formula, system, method, remark, result
non-crystalline HfO₂ with 6.7 surface OH groups per square nanometer, "reaction O-H* + ZrCl4 → O-ZrCl3* + HCl at a full inhibitor layer of (dimethylamino)trimethylsilane (bound by SiMe3(NMe2) + H* → SiC3H9* + C2H7N; 2.5 per nm²), less one molecule per cell,, 10 Pa gas pressure, 1.19 nm² cell", transition-state theory on r²SCAN+rVV10, not checked against measurements; one patch of a glass that a learned potential made; with estimated vibrations, "Arrhenius activation energy of the reaction from the adsorbed state at 250 °C 0.87 eV; log10 of the first-order pre-exponential factor for reaction of the adsorbed species in s⁻¹ at 250 °C 13.1; log10 k_fwd (k_fwd in s⁻¹, adsorbed reactant) at 250 °C 4.7; log10 of the backward rate constant (s⁻¹) at 250 °C 9.8; log10 of the reactive sticking coefficient at 250 °C 0.0"
non-crystalline SiO₂ with 4.1 surface OH groups per square nanometer, "reaction [C8H17O3P]H* + HfCl4 → [C8H17O3P]HfCl3* + HCl at a full inhibitor layer of octylphosphonic acid (bound by OctPO3H2 + OH* → PC8H18O3* + H2O; 4.1 per nm²), 10 Pa gas pressure, 1.45 nm² cell", transition-state theory on r²SCAN+rVV10, "not checked against measurements; a higher saddle may lie on the way; from a constrained structure, not a true saddle; one patch of a glass that a learned potential made; the slab has a lower form; the top may be a constrained point on the way into the layer; with estimated vibrations", "Arrhenius activation energy of the reaction from the adsorbed state at 250 °C 0.55 eV; log10 of the first-order pre-exponential factor for reaction of the adsorbed species in s⁻¹ at 250 °C 12.1; log10 k_fwd (k_fwd in s⁻¹, adsorbed reactant) at 250 °C 6.8; log10 of the reactive sticking coefficient at 250 °C -6.1"
bare TiN(100), "reaction [C2H2N3]* + Mo(CO)6 → [C2H2N3]Mo(CO)5* + CO at a full inhibitor layer of 1,2,4-triazole (bound by triazole → C2H2N3* + ½ H2; 5.6 per nm²), 1.78 nm² cell, gas at 10 Pa", transition-state theory on r²SCAN+rVV10, "not checked against measurements; from a constrained structure, not a true saddle; with estimated vibrations", "Arrhenius activation energy of the reaction from the adsorbed state at 250 °C 1.17 eV; log10 of the first-order pre-exponential factor for reaction of the adsorbed species in s⁻¹ at 250 °C 10.6; log10 k_fwd (k_fwd in s⁻¹, adsorbed reactant) at 250 °C -0.6; log10 of the backward rate constant (s⁻¹) at 250 °C 5.4; log10 of the reactive sticking coefficient at 250 °C -11.7"